Tl4KCs3O4 (P1, No. 1) by PBEsol → shear modulus (Hill average) 10.95 GPa, Young's modulus (Hill average) 27.73 GPa, highest zone-centre vibration of the computed cell 357.7 cm⁻¹, energy of mixing from KTlO and CsTlO in the C2/m structure 7.354 meV/atom, Poisson's ratio (Hill average) 0.266, longitudinal speed of sound in a polycrystal 2.242 km/s